First-principles data

r²SCAN+rVV10 run on amorphous form of AlF₃, top Al atom (originally bonded to 5 F) carrying 2 H (the surface has 2 F fewer), surface unit cell of 1.39 nm² (remark: a state may be metastable; one site of one small amorphous model) finished: Bader charge of the Al atom = 2.51 e, total Bader charge of the ligands = -1.51 e, outward displacement of the Al atom = -0.02 Å, length of the Al atom's shortest bond to the surface = 1.83 Å, number of the Al atom's remaining bonds to the surface = 3
r²SCAN+rVV10 run on bare α-Al2O3(0001), top Al atom (originally bonded to 3 O) carrying 1 OiPr (the surface has 1 H on its O atoms), 1.37 nm² cell finished: Bader charge of the Al atom = 2.58 e, total Bader charge of the ligands = -0.86 e, outward displacement of the Al atom = 0.56 Å, length of the Al atom's shortest bond to the surface = 1.73 Å, number of the Al atom's remaining bonds to the surface = 3